DFT results

At the vdW-DF3-opt2 level, a (0001) surface slab of Au3Cu (about 12 Å thick ({0001} on the underlying hexagonal axes)) shows a WF of 5.46 eV. At the DFT (r2SCAN) level, In4AsSb3 in Pmm2 shows an a of 4.558 Å, a cell parameter along the b axis of 9.137 Å and a length of lattice vector c of 6.432 Å.